DFT results

TiSn4S4Se6 (P3m1) by r²SCAN+D3(BJ) -> hole effective mass (harmonic mean over directions) 0.575 mₑ, 50th-percentile optical transition energy 4.263 eV
KAlSiO4 (I-4), -1.5% biaxial strain in the (001) plane, other dimensions held by DFT-PBEsol -> hole effective mass (harmonic mean over directions) 2.635 mₑ, 50th-percentile optical transition energy 12.47 eV, energy difference ΔE with respect to the unstrained lattice 3.359 meV atom⁻¹, average in-plane stress (σxx + σyy)/2 (tensile > 0) -2.104 GPa
PbMg7S6Se2 (P3m1), using the CdMg7S6Se2 cell parameters by r²SCAN+rVV10 -> hole effective mass (harmonic mean over directions) 3.453 mₑ
RbLiHgTe2 (I-4m2) by AM05 -> hole effective mass (harmonic mean over directions) 0.242 mₑ, VRH shear modulus G 10.67 GPa, Young's modulus (Voigt–Reuss–Hill average) 27.53 GPa, elastic stiffness c11 49.69 GPa, elastic stiffness c12 6.48 GPa